Task: estimate the HISS+SOC result for the (001) surface of BaMoO4 [P21/m] (22.4 Å film).
Answer: IP 7.3 eV

Task: estimate the r²SCAN result for the (10-10) face of hexagonal Al3IrNb2 [P6_3/mmc] (13.4 Å thick).
Answer: work function φ 3.9 eV

Q: What does PET-OMat-S (machine-learned potential) give for triclinic ordered Ba0.5Sr0.5SbH [P1]?
A: The cell volume per atom is 28 Å³ per atom.

Q: What does SG4 give for a (001)-oriented film of InAg5Au6 (film thickness ca. 12 Å, Miller indices {110} referred to the underlying tetragonal lattice)?
A: The work function φ is 4.5 eV.